Simulation summary

Within Boltzmann equation in r2SCAN+rVV10, ordered ZnTe0.25Se0.75 (space group P-43m) is found to have a wave-like tunneling fraction of the lattice thermal conductivity at room temperature from the Boltzmann transport equation with r2SCAN of 1.60 %, a r2SCAN Boltzmann-transport lattice thermal conductivity anisotropy (highest/lowest direction) at room temperature of 1.00, a smallest eigenvalue of the κL tensor at room temperature (r2SCAN-BTE) of 13.91 W m-1 K-1, a mean relative phonon linewidth at room temperature (BTE, r2SCAN) of 1.12 % and a direction-averaged lattice thermal conductivity κL at room temperature from dispersion-corrected r2SCAN of 13.9 W m-1 K-1.

Within r2SCAN, a (10-17)-oriented NaSbSe2 surface (space group R-3m) is found to have a surface energy σ of 0.27 J m⁻².

kesterite-type Cu2ZnSiTe4 (temperature: 600, bands: hse06, carriers: holes, doping: 19) was studied in r2SCAN's bands fitted to HSE06's (with spin-orbit coupling), where its HSE06+SOC band gap of the bands used equals 1.23 eV.

CaCo3O(PO4)3 (space group P21/m) was studied in r2SCAN+U, where its shear modulus G equals 36 GPa and its Young's modulus of elasticity equals 97 GPa.

Within PBEsol, Ti9Si7 (space group I-42m) is found to have a shear modulus G of 77 GPa and a Young's modulus of elasticity of 197 GPa.

Within PBEsol, LiRh2Ga3 (space group P-3m1) is found to have a theoretical density of 8.74 g cm⁻³, an E_compound − E_competing phases of 14 meV per atom and an electronic DOS g(EF) of 0.36 per eV per atom.

Within AMSET without the carriers' screening of phonons (r2SCAN's bands fitted to HSE06's, with spin-orbit coupling), CeOBr2 (space group P6_3/mmc) is found to have a ratio of POP to total scattering rate for holes in the pristine crystal at T = 600 K of 98 %, an AMSET p-type PF_best/PF_worst at 600 K and the optimal doping for the best axis of 24.6, an AMSET best-axis power factor S²σ at optimal hole doping at 600 K of 6.2 μW/(cm K²), a p-type conductivity at p = 10¹⁹ cm⁻³ and 600 K (AMSET) of 6 S/cm and an AMSET-calculated mobility at 600 K for a hole concentration of 10¹⁹ cm⁻³ of 4 cm²/(V s).

Cs5ScWO4(BO3)2 (space group P2_1) was studied in r2SCAN, where its computed smallest direct gap equals 4.08 eV.

a (20-1)-oriented NaRuO2 surface (space group C2/m) was studied in r2SCAN, where its surface energy σ equals 1.15 J m⁻².

Within r2SCAN, Li5Ta3O10 (space group P-1) is found to have a net magnetization of 0.00 μB/atom.

Rb4KTlCd2Ga2Se8 (space group Pc) was studied in HSE06, where its net magnetization equals 0.00 μB/atom.

Ti3C2Cl (space group P-3m1) was studied in PBEsol, where its theoretical density equals 4.66 g cm⁻³, its E_compound − E_competing phases equals 100 meV per atom and its electronic DOS g(EF) equals 0.61 per eV per atom.